DFT results

Mg at the Σ13 (510) symmetric tilt boundary with a [001] tilt axis in bcc molybdenum, 1.32 solute atoms per nm²
functional: PBEsol
remark: the same calculation in r2SCAN missed its lab check
solute segregation energy from its most stable site in bulk Mo to the most favourable segregation site (negative for exothermic segregation): -0.77 eV

AlCl2F adsorbate on Ni2Al3(10-11), Al-terminated
functional: detailed balance with unit sticking on rev-vdW-DF2
remark: this method missed its lab check on binding energies
lg(k_des/s⁻¹) at T = 200 °C: -9.7
lg(k_des/s⁻¹) at T = 300 °C: -5.1
lg(k_des/s⁻¹) at T = 400 °C: -1.9

m-HfO2(010) sandwiched by Pt(111) electrodes, O atom (bonded to 4 Hf at 2.08 to 2.30 Å; 3.8 Å from the defect's centre; 4.1 Å into the monoclinic HfO2(010) from the electrode's outer plane) at interstitial N (1.2 Å outside the electrode's outer plane) in a stack
functional: r2SCAN ΔSCF
remark: atoms' shifts narrowly missed their lab check; one small model of the interface; the shift's zero is unsure by a few tenths of an eV
oxygen 1s core-electron binding energy relative to its average between 3 and 5.5 Å from the metal in defect-free monoclinic HfO2(010): 0.19 eV

initially bare rutile GeO2(110), after adsorbing 3.7 HF per nm², 1.07 nm² cell
functional: r2SCAN+rVV10
remark: from a provisional projection; sensitive to the slab's thickness
baseline mean ICOHP per surviving Ge–O back bond, prior to modification, surface Ge that goes on to bond 1 added F: -6.25 eV
avg. ICOHP (Ge–O back bonds, intact), after modification, surface Ge bound to 1 added F: -5.54 eV

low-density non-crystalline InGaZnO4 (mass density 5.53 g/cm³), O atom (bonded to 3 In and 1 Ga; 3.10 Å from the defect) at an O vacancy with one H 2.5 Å away (charge -1; as H on metal; the missing O was bonded to 4 In; the metals nearest to the vacant site are In at 1.9 Å, In at 2.0 Å, In at 2.5 Å, In at 2.7 Å and Ga at 3.6 Å)
functional: LAK on r2SCAN geometries
remark: such values missed their lab check; a learned potential made the glass; metals trap two of the electrons, and in HSE06 such forms are almost never as stable as charge +1; includes a lasting rearrangement of the glass; the sign means little, as η is near 1
C_Q(¹⁷O): -1.91 MHz

AlN, C_N-Hf_Al pair, in its lowest form at each charge
functional: HSE06
remark: not checked against measurements
lowest principal value of the defect elastic dipole, q = -1, Fermi energy at the valence-band maximum (expansion positive): 8.1 eV
intermediate principal component of the defect elastic dipole in charge state -1, Fermi energy at the valence-band maximum, positive for a defect that expands the host: 23.2 eV
maximum principal elastic dipole, charge -1, EF − E_VBM = 0 (positive for expansion): 24.3 eV

hydroxylated monoclinic-phase HfO2 (001), bridging OH site density 7.6 per nm², reaction O-H* + Ta(NtBu)(NEt2)3 → O-Ta(NtBu)(NEt2)2* + HNEt2 (first ligand exchange), 1.06 nm² cell
functional: r2SCAN+rVV10
change in zero-point energy on adsorption, before reaction: -0.01 eV
ZPE(separated products) − ZPE(separated reactants): -0.01 eV

vacant Si site near the SiO2/Si(001) interface (structural model 3), 4.9 Å into the Si from interface 1, at a site bonded to 4 Si
functional: HISS
remark: one site in one model; a nearby site is lower; a lower state of another sort isn't counted; a broken-symmetry spin state; the same calculation in HSE06 missed its lab check
effective correlation energy U (negative for negative-U behavior), charge state +1: 0.41 eV
effective correlation energy U (negative for negative-U behavior), charge state 0: 0.77 eV
effective correlation energy U (negative for negative-U behavior), charge state -1: 0.17 eV

InAlP2 (P-4m2) with C on 6.25% of the P sites (1.4×10²¹ cm⁻³), ordered alloy, periodic array of neutral dopants, at the undoped r2SCAN lattice, no spin-orbit coupling
functional: LAK on r2SCAN geometries
remark: the same calculation in HSE06 missed its lab check
Drude effective mass for an equal density of holes in the rigid bands of the undoped host: 0.733 mₑ
unscreened intraband plasma energy ħω_p of the dopant-free host with the Fermi level rigidly shifted to the same hole density: 1.60 eV

otherwise H-terminated Ge(110), reaction SiF4(g) → SiF3* + F* (dissociative adsorption) at two bonded surface atoms (bare Ge and bare Ge), 1.36 nm² cell
functional: r2SCAN+rVV10
d(Si–Ge) at the TS (bond formed): 2.48 Å
d(F–Ge) at the TS (bond formed): 2.63 Å
R(Si-F) in the transition-state geometry, bond broken: 1.71 Å
lower bound on the size of the imaginary frequency along the reaction coordinate at the TS: 38 1/cm

RhSi (#62), Mn_Rh
functional: RPBE on r2SCAN geometries
remark: not checked against measurements
solution energy of Mn relative to bulk Mn and bulk Rh: 1.13 eV

Ru (#194), substitutional-interstitial Ta-N pair (Ta on the Ru site), 96-site supercell
functional: RPBE on rescaled r2SCAN geometries
remark: not checked against measurements
maximum binding energy among the configurations examined (attraction positive): 0.535 eV

CuAl2 (#140), C16 structure, in shear on (011) along [11-1], other stresses relaxed
functional: r²SCAN
true shear stress at a shear strain of 1.4%: 0.72 GPa
true shear stress at a shear strain of 3.5%: 1.67 GPa
true shear stress at a shear strain of 5.2%: 2.27 GPa
true shear stress at a shear strain of 6.1%: 2.42 GPa
true shear stress at a shear strain of 7%: 2.53 GPa
true shear stress at a shear strain of 10.5%: 4.17 GPa

a-InZnO (In:Zn = 2:1), O atom (bonded to 3 In and 1 Zn; 3.97 Å from the defect) at an O vacancy holding one H (charge -1; as H on metal; the missing O was bonded to 3 In; nearest metals In at 1.7 Å, In at 1.9 Å, In at 2.2 Å, In at 3.3 Å and In at 3.7 Å)
functional: r²SCAN
remark: such values missed their lab check; a learned potential made the glass; it may ionize in a larger cell; metals trap two of the electrons, and in HSE06 such forms are almost never as stable as charge +1; the sign means little, as η is near 1
C_Q(¹⁷O): -3.47 MHz
EFG tensor asymmetry: 1

the product complex of the gas-phase reaction Hf(CH3)2Cp2 + Si(NH2)4 → Hf(CH3)2(NH2)Cp + Si(NH2)3(cyclo[CHCHCHCHCH]), singlet; second reactant: a molecular model of an amino group; surface modeled: silicon nitride
functional: ωB97X-D3(BJ)
interatomic distance R(Hf-C) for the bond cleaved during the reaction: 4.30 Å
Mayer bond order of the Hf–C bond broken in the reaction: 0.00
interatomic distance R(Si-N) for the bond cleaved during the reaction: 3.40 Å
Mayer bond order of the Si–N bond broken in the reaction: 0.00
Hf–N separation for the bond created by the reaction: 2.08 Å
Mayer bond order of the Hf–N bond formed in the reaction: 1.04

(110)-oriented ZnF2 surface, reaction Zn* + F* + CH3COOH(g) → Zn(CH3COO)* + HF(g) at a top Zn atom (originally bonded to 5 F), 1.65 nm² cell
functional: RPBE//r2SCAN+rVV10
remark: not checked against measurements
energy change on ligand uptake: -0.06 eV

elementary step SiCl4* → SiCl3* + Cl* on the Si termination of Mo3Si(110) at 5.9 nm⁻² I precoverage, 1.35 nm² cell
functional: r2SCAN+rVV10//rev-vdW-DF2
remark: the same calculation in rev-vdW-DF2 missed its lab check on clean surfaces' barriers; the layer rearranges into a higher form than its reference, and a lower one may exist; DFT didn't follow the whole path
energy barrier for the surface reaction from the adsorbed initial state: 2.90 eV
transition-state energy referenced to the vapor-phase reactant: 2.56 eV

h-BN (P63/mmc), C on B's site next to a vacancy of N, at the measured lattice, charge +1, spin 1/2, about C2v symmetry, nucleus: C with 2 N at 1.32 Å, part of the defect and with the most spin
functional: r2SCAN on HSE06 geometries
Voronoi atomic spin population ρ: 0.585 electrons

ZrSiO4 (#141), Re_Si
functional: r2SCAN with HSE06 band edges
remark: spin-orbit coupling matters here, and is left out; less sure for a partly filled d or f shell; the host's gap may be too narrow
transition level ε(1-/0) measured from the VBM: 5.01 eV
transition level ε(1-/0) measured down from the CBM: 1.44 eV
transition level ε(3-/1-) measured from the VBM: 5.44 eV
transition level ε(3-/1-) measured down from the CBM: 1.01 eV

a-InZnO (In:Zn = 5:1), O atom (bonded to 4 In at 2.15 to 2.20 Å), defect-free, quenched sample 4
functional: HSE06 on r2SCAN geometries
remark: such values missed their lab check; a learned potential made the glass
C_Q(¹⁷O): 1.78 MHz

uncovered hexagonal La2O3(0001), band of the C-H stretch of CH3 bonded to N (the highest in wavenumber of 3 such; one mode per cell) at the reacting site after the step SiMe3(NMe2) → SiMe3* + NMe2*, 1.2 nm² cell
functional: PBEsol
remark: such values missed their lab check in r2SCAN+rVV10; the product may have lower forms
harmonic wavenumber: 2913 1/cm

4H-SiC, C_Si-C_Si pair, 4H polytype, charge +1, spin 1/2, on the quasi-cubic site of Si and the quasi-cubic site of Si, about C1 symmetry
functional: PBEsol on HSE06 geometries
sum of C atomic spin populations: 0.91 electrons
sum of Si atomic spin populations: 0.09 electrons

an O vacancy near the interface of amorphous La2O3 on amorphous SiO2, 3.1 Å into the amorphous La2O3 from interface 1, at a site bonded to 4 La
functional: r²SCAN
remark: one site in one model; a lower structure may be missing; the same calculation in HSE06 missed its lab check
effective correlation energy U (negative for negative-U behavior), charge state +1: 0.30 eV

Zr2Al2O7 (amorphous), reaction Al-O + H2 → Al-H + H-O of one molecule with one Al-O bond, at the bond with the lowest transition state found
functional: rev-vdW-DF2 on r2SCAN+rVV10 geometries
remark: barely checked against measurements; a learned potential made the glass; probably about 0.2 eV too low, to judge by coupled cluster on molecules; the search is unsure in glasses with a metal
energy barrier relative to the most stable pre-reaction complex at the bond: 0.29 eV